First-principles data

[r²SCAN shifted to the HSE06 gap] LaNbNi2Sn2 [Pmn21]: refractive index at long wavelengths = 5.13, electronic permittivity = 26.3, refractive index at 589 nm = 4.10, birefringence at long wavelengths = 0.104, birefringence at 589 nm = 0.031, onset of direct absorption at 1 per μm = 0.56 eV
[r²SCAN+rVV10] At₂Pb₃Te₂ [C2/m]: electron effective mass = 0.24 m_e
[r²SCAN with spin–orbit coupling] I₂O₂Pb₂Zn [C2/m]: valence spin splitting = 0.00 meV, valence spin splitting coefficient α = 0.00 eV Å, conduction spin splitting = 0.00 meV, conduction spin splitting coefficient α = 0.00 eV Å
[r²SCAN+rVV10 shifted to the HSE06 gap] LiNa₃Se₆Th₂ [C2/m]: refractive index at 589 nm (perpendicular to the ab plane) = 2.41, refractive index at 589 nm (along b) = 2.56, refractive index at 589 nm (along a) = 2.56
[r2SCAN] Ca8InGa2 [Immm]: states at the Fermi level per eV per atom of its element (Ca 3d) = 0.27, states at the Fermi level per eV per atom of its element (In 5s) = 0.004, states at the Fermi level per eV per atom of its element (In 5p) = 0.16, states at the Fermi level per eV per atom of its element (Ga 4s) = 0.003, states at the Fermi level per eV per atom of its element (Ga 4p) = 0.15
[r2SCAN] In₂Ni₃S₂ [R3̄m]: resistivity times mean free path along worst axis = 37.2 ×10⁻¹⁶ Ω m²
[r2SCAN] IrMn₆Ru [P4/m]: interband ε2 (3 eV) = 22, interband ε2 (5 eV) = 9.0
[r2SCAN] CoSn₂Ta₆ [P6̄2m]: states at the Fermi level = 0.48 per eV per atom